Within r²SCAN+D4, Bi2O2S [Pnnm] is found to have an effective mass of electrons of 0.23 m_e. ZnAl2Te4 [I-4] was studied in DFT-r2SCAN, where its effective mass of electrons equals 0.31 m_e. Within DFT-r2SCAN, BiMg2InO6 [R3] is found to have an effective mass of electrons of 0.37 m_e. Within DFT-r2SCAN, AuAlS2 [R-3m] is found to have an effective mass of electrons of 0.33 m_e. Within DFT-r2SCAN, Cd2TiO4 [Pbam] is found to have an effective mass of electrons of 0.35 m_e. YAlS3 [Ama2] was studied in r²SCAN+rVV10, where its effective mass of electrons equals 0.73 m_e. LaHgI3Br2 [Pm] was studied in r²SCAN+rVV10, where its effective mass of electrons equals 0.62 m_e. LiHg2AsI2 [I-42d] was studied in r²SCAN+rVV10, where its effective mass of electrons equals 0.17 m_e.